crystal & symmetry & case & functional & remark & result \\
\hline
Mg$_3$RhIn & Cmcm, orthorhombic & (132)-oriented surface & r²SCAN & - & surface energy γ 1.09 J m⁻² \\
Nb4CuSi & P4/mcc & - & r²SCAN & - & enthalpy of formation -0.28 eV atom⁻¹ \\
Ce1 Ge4 Mn2 O12 & P4/nbm & interstitial fluorine & r2SCAN+U & may include the filling of a band & binding energy for single-F insertion 1.83 eV \\
Mn3Cr2Si3O12 & Ia-3d & - & r2SCAN+U & - & bulk modulus 169 GPa \\
Mo$_3$B$_2$ & P4/mbm, tetragonal & (201)-oriented surface & the study of adsorption in HSE06 (starting from r2SCAN's structures) & - & CO adsorption energy (HSE06) -1.759 eV \\
ScV3O9 & C2/c & (100) surface & r2SCAN+rVV10 & - & ionization potential (semilocal DFT) 8.31 eV; depth of the conduction band minimum below the vacuum level in semilocal DFT 5.33 eV \\
Fe$_{11}$Ir$_5$ & P4/mmm, tetragonal & double counting: fixed, kelvin: 600 & r2SCAN+DMFT at 600 K with a fixed double counting, paramagnetic & - & charge gap of the paramagnetic DMFT solution 0.0 eV; largest persistent on-site moment along one axis in the paramagnetic DMFT solution 2.36 Bohr magnetons; maximum DMFT instantaneous local moment √⟨m_z²⟩ 2.65 Bohr magnetons \\
Ca2YBiO6 & R3 & - & QSGW with the vertex & - & QP energy gap at the vertex-corrected QSGW level 4.86 eV; smallest direct gap in vertex-corrected quasiparticle self-consistent GW 5.04 eV \\